Calculated properties

Formula  Symmetry  Method  Remark  Mixing energy relative to Ta2MoO6 and Ta2WO6 in the P-31m structure [meV/atom]
monoclinic Ta4MoWO12  C2/m  r2SCAN+D3(BJ)-ATM  doubtful: it includes the strain energy of another functional's geometry  -17.82